DFT results

crystal & symmetry & system & method & remark & ΔE$_f$ [eV] \\
\hline
ordered Mg$_{2.5}$Zn$_{0.5}$In & C2/m & V$_{\mathrm{In}}^{0}$ defect, 32-atom cell, μ$_i$ = μ$_i$(pure element) & r2SCAN+SOC & doubtful: it includes the strain energy of another functional's geometry & 0.8 \\
AuBa$_2$O$_6$Y & Fm-3m & Y$_{\mathrm{Au}}^{0}$ defect, 40-atom cell, μ$_i$ = μ$_i$(pure element) & LDA & doubtful: it includes the strain energy of another functional's geometry & -5.7 \\
Ba6PN2 & P-1 & neutral O interstitial, 36-atom cell, from the pure elements & MS-PBEl & doubtful: it includes the strain energy of another functional's geometry & -4.6 \\
Pd2AuSn & P4/mmm & neutral Pd-on-Sn antisite, 32-atom cell, from the pure elements & MACE-MPA-0 (machine-learned potential) & - & 0.9 \\
Bi$_4$La$_2$Rh & P-4m2 & V$_{\mathrm{Bi}}^{0}$ defect (site 3 of 3), 28-atom cell, μ$_i$ = μ$_i$(pure element) & r²SCAN & - & 2.1 \\
In$_4$Ir$_3$Rh & I4/mmm & Ir$_{\mathrm{In}}^{0}$ defect, 32-atom cell, μ$_i$ = μ$_i$(pure element) & GGA-PBEsol & - & 1.8 \\
Te$_3$Zr & - & Zr$_{\mathrm{Te}}^{0}$ defect (next to 4 Zr) in a sheet, Te-rich environment, 32 atoms per supercell & HSE06 & doubtful: it includes the strain energy of another functional's geometry & 5.2 \\
Al$_2$CuPt$_2$Ru & P-4m2 & Cu$_{\mathrm{i}}^{0}$ defect, 24-atom cell, μ$_i$ = μ$_i$(pure element) & r²SCAN & doubtful: a reported test of magnetic order or of stability may not show what is said of it & -1.0 \\
Y2Zn4GaAl3 & P-4m2 & neutral Y interstitial, 30-atom cell, from the pure elements & r2SCAN+SOC & doubtful: it includes the strain energy of another functional's geometry & 3.9 \\
Co$_3$NbTi$_2$ & Imma & Ti$_{\mathrm{Nb}}^{0}$ defect, 24-atom cell, μ$_i$ = μ$_i$(pure element) & SevenNet-l3i5 (machine-learned potential) & - & -0.6 \\
Pd2AgZn & P4/mmm & neutral Ag-on-Pd antisite, 32-atom cell, from the pure elements & HSE06 & doubtful: it includes the strain energy of another functional's geometry & 0.8 \\
Si$_7$Zr$_{10}$ & P-31m & V$_{\mathrm{Zr}}^{0}$ defect (site 1 of 3), Si-rich environment, 34 atoms per supercell & HSE06 & doubtful: it includes the strain energy of another functional's geometry & 1.9 \\